Computed values

formula, symmetry, functional, remark, energy of mixing from YNbO4 and YTaO4 in the P2/c structure [meV/atom]
Y2TaNbO8, "P2, no. 3", SCAN, doubtful: it includes the strain energy of another functional's geometry, -0.008